First-principles data

effective-mass theory with HSE06 parameters and dopant level predicts that GaP with 1×10¹³ cm⁻³ Mg at +0.42% strain has a binding energy of 45.4 meV. effective-mass theory with HSE06 parameters and dopant level predicts that silicon doped with gallium to 8×10¹⁵ cm⁻³ under a strain of +0.35% has a binding energy of 45.7 meV and a ⟨r²⟩^(1/2) of 2.40 nm.